Simulation summary

h-boron nitride (P6$_3$/mmc, No. 194), C$_{\mathrm{N}}$ center, at the measured lattice, charge 0, spin 1/2, about D3h symmetry, nucleus: B with 3 N at 1.44 to 1.46 Å, 2.9 Å from the atom with the most spin, mean of 3 alike
functional: PBEsol on HSE06 geometries
¹¹B Fermi contact term A$_{iso}$: -1.27 MHz
¹¹B anisotropic hyperfine constant b (A∥ = a + 2b): -0.53 MHz
nuclear quadrupole coupling constant of ¹¹B: 3.49 MHz
atomic spin population (Voronoi partitioning): 0.011 electrons

gas-phase dissociation Ti(MeCp)Br3⁻ → TiBr3⁻ + MeCp
functional: ωB97M-V//ωB97X-D3(BJ)
remark: not checked against measurements; far from the other functionals
0 K dissociation energy: 3.16 eV

the gas-phase reaction AlCl2(NEt2) → AlHCl2 + EtN=CHMe
functional: PBE0-D3(BJ)
remark: not checked against measurements
reaction enthalpy change, ΔH$_{rxn}$ (298 K): 168.6 kJ/mol
entropy change of the reaction at 298 K and 1 bar: 181 J/(mol K)

alpha-cristobalite SiO$_2$ (101) (fluorine coverage: 4.9 atoms/nm²), recoil ejection of F from the surface, kick 25° from the outward normal at a random open azimuth to the F atom, which has 1 F-Si bond to the surface and is outermost, 1.63 nm² cell at 0 K
functional: PBEsol on r2SCAN geometries
remark: not checked against measurements
frozen-geometry removal energy E$_{rem}$ of neutral F: 7.38 eV

a-Ta$_2$O$_5$ slab with a surface OH concentration of 4.7 per nm², reaction O-H* + HfCp(NMe2)3 → O-Hf(C5H5)(NMe2)2* + HNMe2 (first ligand exchange), 1.27 nm² supercell
functional: RPBE//r2SCAN+rVV10
remark: not checked against measurements; one patch of a glass that a learned potential made
reactant E$_{ad}$ (negative for exothermic adsorption): 0.20 eV
reaction energy from separated reactants to separated products: -1.12 eV
energy of reaction ΔE$_r$ at the most favourable site studied (reactants and products both separated): -0.41 eV
reaction energy from isolated reactants to adsorbed products (before desorption): -0.72 eV
energy of desorption of the volatile reaction product: -0.40 eV

Ge (germanium), Au$_{\mathrm{Ge}}$ center, total spin moment of 0 μB in the +1 charge state and 1 μB in the 0 charge state
functional: HSE06
remark: the spin is unsure; such energies were too low in their lab check
vertical emission energy for radiative electron capture at charge state +1: 0.65 eV
Franck-Condon photoionization energy for electron release from charge 0: 0.76 eV
vertical hole photoionization energy of the defect in charge state +1: 0.14 eV

MnP-type nickel monosilicide, Vac$_{\mathrm{Ni}}$ center
functional: r2SCAN
remark: not checked against measurements
defect relaxation volume: -4.2 Å^3
biaxial strain coefficient of the formation energy, (001) plane, tensile strain positive: 67 meV/%
dE_f/dε (uniaxial stress ∥ [100], tensile ε > 0): 5 meV/%

gaseous Mo(NtBu)H, name: (tert-butylimido)hydridomolybdenum
functional: ωB97M-V//ωB97X-D3(BJ)
proportion of Mo 4d character in the vertically ionised molecular orbital: 48 %
proportion of Mo 5s character in the vertically ionised molecular orbital: 34 %
proportion of N 2p character in the vertically ionised molecular orbital: 8 %
ionized-orbital character not attributable to occupied free-atom shells (vertical ionization): 5 %
r$_{rms}$ (ionized orbital, vertical ionization): 1.6 Å